Formula & Space group & Case & Method & Remark & Result \\
\hline
trigonal CuPd$_{6}$AuSn$_{4}$ & P$\bar{3}$m1 & (10$\bar{1}$0) face, 11.7 Å film & hybrid DFT (HSE06) & - & calculated band gap 0.00 eV \\
monoclinic Bi$_{2}$OS$_{2}$ & C2/m & - & rVV10 & - & energy of formation -0.76 eV per atom \\
trigonal SrFeCr$_{2}$O$_{8}$ & P$\bar{3}$m1 & neutral vacancy on the O sublattice (1-fold site), 36-atom cell, from the pure elements & r2SCAN+rVV10 & doubtful: it includes the strain energy of another functional's geometry & defect formation energy 3.50 eV \\
orthorhombic BaAu$_{2}$P$_{4}$ & Fddd & P-site Pb, 1 in 16 & DFT (PBEsol) & - & substitution energy 1.44 eV \\
ordered Ba$_{0.5}$Sr$_{0.5}$ & - & (001) thin film, about 10 Å thick, with Eu for the outermost Sr & DFT (r2SCAN) & - & density of states within about 0.2 eV of the Fermi level 1.198 states/eV per atom; spin polarisation near the Fermi level 9.19 %; largest spin moment on one atom 7.234 μB \\
NbWMo2 & P4/mmm & - & DFT (PBEsol) & - & density of states within about 0.4 eV of the Fermi level 0.500 states/eV per atom \\
orthorhombic Cs$_{2}$K$_{4}$I$_{5}$Br & Amm2 & - & r2SCAN+D4 & - & volume 48.2 Å³ per atom \\
Y3PTe2 & - & (10-10) film, about 11 Å thick (on the ordered crystal's own axes) & HISS & - & work function 3.47 eV \\